Computed values

a nickel fluoride (100)/rubidium bromide (100) stack was studied in r2SCAN+rVV10, where its work per unit area to separate the interface into two free surfaces equals 0.42 J/m2, its minimum distance across the interface d_min equals 2.62 Å and its interface dipole barrier equals 2.00 eV.
a trinickel diselenide (10-11)/InGaP2(100) [zincblende (110)] stack was studied in r2SCAN+rVV10 (remark: this method failed a lab check: work of separation), where its work per unit area to separate the interface into two free surfaces equals 0.81 J/m2.
an iridium(111)/CuAl2-structured dinickel boride (112) stack was studied in r2SCAN+rVV10, where its reversible work per unit area to separate the interface into two free surfaces equals 4.54 J/m2, its Wad (capped at 2γ_metal) equals 4.54 J/m2, its equilibrium wetting angle θeq equals 56 degrees and its interface distance d_int equals 1.80 Å.
Within r2SCAN+rVV10, a titanium nitride (100)/Hf3Al3C5(0001) stack is found to have a work per unit area to separate the interface into two free surfaces of 2.03 J/m2, a minimum distance across the interface d_min of 1.95 Å and a contact potential across the interface of -0.51 eV.